{"formula": "2×1-reconstructed Si(100) slab with both atoms of every dimer singly H-terminated", "case": "C atom (in C9H24HfN3; bonded to 3 H and C; one of 3 alike) of the adsorbed product of the step Si-H* + Hf(NEtMe)4 → Si-Hf(NEtMe)3* + HNEtMe, coverage 0.85 × 10¹⁴ cm⁻²", "xc": "HSE06 ΔSCF on r2SCAN+rVV10 geometries", "remark": "not checked against measurements; the product may have lower forms", "C 1s BE shift referenced to C attached to 3 H and one C in TEMAHf vapor [eV]": -0.03}
{"formula": "amorphous SiO2 with 4.1 OH per nm²", "case": "C atom (in C9H24HfN3; bonded to 3 H and N; one of 3 alike) of the adsorbed product of the step O-H* + Hf(NEtMe)4 → O-Hf(NEtMe)3* + HNEtMe, coverage 0.69 per nm²", "xc": "PBEsol ΔSCF on r2SCAN+rVV10 geometries", "remark": "not checked against measurements; one small patch, and a learned potential made the glass; the surface is metastable, as it has a lower form; the product may have lower forms", "binding-energy offset of the C 1s photoemission line from that of C bonded to one N and 3 H in Hf(NMeEt)4 gas [eV]": 0.36}